First-principles data

Compound & Case & Method & Remark & net Pt gain per ALD cycle at a substrate temperature of 400 °C [atoms/nm²] & net Si gain per ALD cycle at a substrate temperature of 400 °C [atoms/nm²] \\
\hline
thermal ALD of PtSi on Si-terminated PtSi(011) (axes b < a < c) from Pt(MeCp)(CH3)3, then SiH4 & doses: 10 Pa for 2 s then 100 Pa for 10 s, with 5 s purges & a mean-field microkinetic model on optB88-vdW//rev-vdW-DF2 (worse than guessing on published processes) & this model missed its lab check; growth from the precursor alone may be false; the model has no sink for the precursor's carbon, so any that stays limits growth; saturation is unsure, as dense layers rebuild the surface; no growth of PtSi, with solid C favoured; that may be false, as this functional puts deposition too far uphill & 0.068 & 0.068 \\